## a shorted capacitor of polar (Pca21) HfO2 (001) between C-ended TiC(111) electrodes, 8 cation planes thick, rock-salt TiC strained to fit the film, single domain, polarization counted from cubic fluorite
RPBE on r²SCAN+rVV10 geometries results
remark: the same calculation in HSE06 missed its lab check; an electrode reconstructed; an interface reacted
electron barrier (interface that the polarization points away from): 1.68 eV
electron barrier (interface that the polarization points toward): 2.84 eV
hole barrier (interface that the polarization points away from): 2.99 eV
hole barrier (interface that the polarization points toward): 1.83 eV

## gas-phase dissociative ionization e⁻ + Cu(acac)(thf) → Cu(acac)⁺ + THF + 2 e⁻, acac: acetylacetonato, thf: tetrahydrofuran
r²SCAN-D4//ωB97X-D3(BJ) results
remark: not checked against measurements; the double hybrid and the other functionals disagree
thermochemical threshold energy at 0 K: 8.24 eV